We ran PBEsol+DMFT on RhSrSi (P4/nmm, no. 129) and found that its largest persistent d-electron local moment in the paramagnet is 0.027 μB, its max. instantaneous d moment is 1.132 μB and its quasiparticle mass enhancement is 1.019.